First-principles data

[optB88-vdW//rev-vdW-DF2] the reaction AlH3F* → AlH3* + F* on Al-terminated γ-TiAl(110) (remark: the same calculation in rev-vdW-DF2 missed its lab check; a bond is so stretched that an adsorbate may be little more than its pieces; the barrier may be far too high, as the path may not begin at the reactant's lowest pose): energy barrier for the surface reaction from the adsorbed initial state = 1.00 eV
[RPBE//rev-vdW-DF2] the reaction SiHCl2* → SiHCl* + Cl* on Rh(211): energy barrier for the surface reaction from the adsorbed initial state = 0.01 eV
[rev-vdW-DF2] splitting of chemisorbed SiHCl into adsorbed SiH and a chlorine adatom on Si-terminated WSi2(112) with the tetragonal structure (remark: this method missed its lab check): energy barrier for the surface reaction from the adsorbed initial state = 0.24 eV
[r2SCAN+rVV10//rev-vdW-DF2] reaction BC* → B* + C* on Si-terminated MnP-type RhSi(011) (axes b < a < c) (remark: the same calculation in rev-vdW-DF2 missed its lab check; only an estimate, as no saddle converged): energy barrier for the surface reaction from the adsorbed initial state = 2.16 eV
[optB88-vdW//rev-vdW-DF2] surface reaction CH3C(C)CH_ads → CH3C(C)C_ads + H_ads on single-crystal Ni(111) (remark: the same calculation in rev-vdW-DF2 missed its lab check): energy barrier for the surface reaction from the adsorbed initial state = 0.80 eV
[RPBE//rev-vdW-DF2] the reaction SiF2CH3* → CH3* + SiF2* on Si-terminated Mo5Si3(110): energy barrier for the surface reaction from the adsorbed initial state = 1.00 eV
[RPBE//rev-vdW-DF2] surface reaction CCO_ads → C2_ads + O_ads on single-crystal Ru(10-11): energy barrier for the surface reaction from the adsorbed initial state = 1.85 eV
[rev-vdW-DF2] the reaction PF2* → PF* + F* on Ni/Si-terminated NiSi(010) (axes b < a < c) (remark: this method missed its lab check): energy barrier for the surface reaction from the adsorbed initial state = 0.16 eV
[r2SCAN+rVV10//rev-vdW-DF2] CHC(C)CHCHC* dissociation to CHCHC* + CHCC* on NiSi2(111)-Si (remark: the same calculation in rev-vdW-DF2 missed its lab check; the surface itself rearranges): energy barrier for the surface reaction from the adsorbed initial state = 0.98 eV
[r2SCAN+rVV10//rev-vdW-DF2] the reaction SiCl3N(CH3)2* → SiCl2N(CH3)2* + Cl* on Si-terminated Mo3Si(110) (remark: the same calculation in rev-vdW-DF2 missed its lab check; an adsorbed state has a lower form, perhaps behind a barrier): energy barrier for the surface reaction from the adsorbed initial state = 0.47 eV
[r2SCAN+rVV10//rev-vdW-DF2] surface reaction CCHCHCHCCC_ads → CCCHCHCCC_ads + H_ads on single-crystal Mo(110) (remark: the same calculation in rev-vdW-DF2 missed its lab check; the barrier may be far too high, as the path may not begin at the reactant's lowest pose): energy barrier for the surface reaction from the adsorbed initial state = 0.48 eV
[optB88-vdW//rev-vdW-DF2] cleavage of hydrogen from surface-bound COOH, with CO2 and H both staying adsorbed, on Al3Ti(110) terminated by aluminum (remark: the same calculation in rev-vdW-DF2 missed its lab check; further bonds break past the saddle): energy barrier for the surface reaction from the adsorbed initial state = 0.64 eV